{"compound": "4H-silicon carbide", "space_group": "P63mc, no. 186", "system": "interstitial phosphorus atom, 4H polytype, +3 charge state, defect concentration 1×10²⁰ cm⁻³, free-carrier scattering neglected, directionally averaged", "method": "HSE06 (partly with r²SCAN force constants) + T-matrix and Boltzmann transport", "remark": "the same calculation in r2SCAN missed its lab check on dopants that give free carriers; the defect's scattering is probably a little low; from a small supercell, whose images affect the defect strongly", "lattice thermal conductivity at 300 K (with only the defect's force-constant change, as if it had no mass) [W/(m K)]": 305}